First-principles data

[r²SCAN+rVV10//rev-vdW-DF2] SiF3I* dissociation to SiF2I* + F* on Si-terminated PtSi(011) (cell axes ordered b < a < c) (remark: the same calculation in rev-vdW-DF2 missed its lab check; further bonds break past the saddle): activation energy (Ea) relative to the adsorbed reactant state = 0.91 eV, Ea,app (from the gas-phase reactant) = 0.51 eV
[RPBE//rev-vdW-DF2] breakdown of CCHCHCC already adsorbed on molybdenum (110) into CHCC* and CHC*: activation energy (Ea) relative to the adsorbed reactant state = 1.17 eV
[RPBE//rev-vdW-DF2] reaction Ru(acac)2(CO)2* → Ru(CH3C(O)CHC(CH2)O)(acac)(CO)2* + H* on Ru(0001) precovered with 5.0 H per nm², 1.59 nm² cell, acac: acetylacetonate (remark: the search may have missed a lower arrangement of the layer; the reactant is unbound in this method, so this means little): activation energy (Ea) relative to the adsorbed reactant state = 0.13 eV
[r²SCAN+rVV10//rev-vdW-DF2] splitting of SiI2OCH3* into CH3O* and SiI2* on the TaSi2(10-12) surface with silicon as the outermost layer (remark: the same calculation in rev-vdW-DF2 missed its lab check): activation energy (Ea) relative to the adsorbed reactant state = 0.28 eV
[r²SCAN+rVV10//rev-vdW-DF2] IrAl(110), Al/Ir-terminated: cyclo[CCH2CH2CHCHCHCH2CH]* → cyclo[CCCH2CH2CHCHCHCH2]* + H* (remark: the same calculation in rev-vdW-DF2 missed its lab check): activation energy (Ea) relative to the adsorbed reactant state = 0.01 eV
[rev-vdW-DF2] bond cleavage in adsorbed AlH(N(CH3)2) yielding the adsorbates AlH and N(CH3)2 on aluminum-terminated Al3Ti(110) (remark: this method missed its lab check): activation energy (Ea) relative to the adsorbed reactant state = 0.83 eV
[RPBE//rev-vdW-DF2] elementary step MoO(NH)(OH)Cl2* → MoO(NH)(OH)Cl* + Cl* on β-Mo2N(001) (Mo/N termination): activation energy (Ea) relative to the adsorbed reactant state = 0.05 eV
[optB88-vdW//rev-vdW-DF2] N atom transfer from adsorbed CH3N to the Si-terminated NbSi2(10-12) surface, leaving CH3* (remark: the same calculation in rev-vdW-DF2 missed its lab check; the surface itself rearranges): activation energy (Ea) relative to the adsorbed reactant state = 1.77 eV
[RPBE//rev-vdW-DF2] scission of surface-bound Ti(NH)Cl3 into surface-bound TiCl3 and NH on the N/Ti termination of TiN(100): activation energy (Ea) relative to the adsorbed reactant state = 2.50 eV
[optB88-vdW//rev-vdW-DF2] reaction Ir(acac)* → Ir* + acac* on Ir(211), acac: acetylacetonate (remark: the same calculation in rev-vdW-DF2 missed its lab check; the saddle is mainly another motion than the bond's breaking): activation energy (Ea) relative to the adsorbed reactant state = 0.56 eV
[optB88-vdW//rev-vdW-DF2] the reaction CH2* → CH* + H* on Co(0001) (remark: the same calculation in rev-vdW-DF2 missed its lab check): activation energy (Ea) relative to the adsorbed reactant state = 0.22 eV
[optB88-vdW//rev-vdW-DF2] reaction Al(dmap)* → Al* + dmap* on Al/Ni-terminated NiAl(110), dmap: 1-dimethylamino-2-propoxide (remark: the same calculation in rev-vdW-DF2 missed its lab check; DFT didn't follow the whole path): activation energy (Ea) relative to the adsorbed reactant state = 1.71 eV